Calculated properties

HSE06 run on Sc2SrBa2O6 (I4/mmm) finished: theoretical band gap = 4.03 eV
r2SCAN run on Sn5Ag3Sr2 (Ibam) finished: formation energy = -0.36 eV per atom
r2SCAN+rVV10 run on Sn2SrCs3Cl9 (P-3m1) finished: mean electron effective mass = 0.68 electron masses
HSE06 run on V2NiSe4 (P-3m1) finished: theoretical band gap = 1.33 eV
r2SCAN run on Ir4La4Ge3 (C2/c) finished: states at the Fermi level = 0.31 per eV per atom
r2SCAN+rVV10 shifted to the HSE06 gap run on ZrSnSe3 (C2/m) finished: refractive index at long wavelengths = 3.21, electronic permittivity = 10.3, refractive index at 589 nm = 4.26, birefringence at long wavelengths = 0.229, birefringence at 589 nm = 0.849, onset of direct absorption at 1 per μm = 1.22 eV
r2SCAN run on SnRhNiMg (F-43m) finished: colour CIELAB (L*) = 72, colour CIELAB (a*) = 1, colour CIELAB (b*) = 6, colour CIELAB (C*) = 6
r2SCAN run on Pd5MnGe (P4/mmm) finished: states at the Fermi level = 0.28 per eV per atom